| crystal | symmetry | case | theory | remark | result | experimental value |
|---|---|---|---|---|---|---|
| monoclinic ordered ScGa0.5Al0.5O3 | Cm | neutral H_i defect, relative to the pure elements, supercell of 30 atoms | SevenNet-l3i5 (machine-learned potential) | - | defect formation enthalpy ΔH_f 1.14 eV | - |
| rock-salt TiN | Fm-3m | Mn substituting for Ti, 1 in 16 | PBE | doubtful: a missing or small moment may come from starting with too little spin, or none | density of states within about 0.4 eV of the Fermi energy 0.495 states/eV per atom | - |
| wurtzite CdS | P6_3mc | - | PBE | - | heat of formation -0.65 eV per atom | formation enthalpy = -144 kJ/mol (298 K) |
| tetragonal BiOBr | P4/nmm | two-dimensional (2D) nanosheet, thickness of 2 layers | optB86b-vdW | - | ionization energy 7.27 eV | BiOBr (P4/nmm): ionisation energy = 5.94 eV (as-prepared powder, UPS) |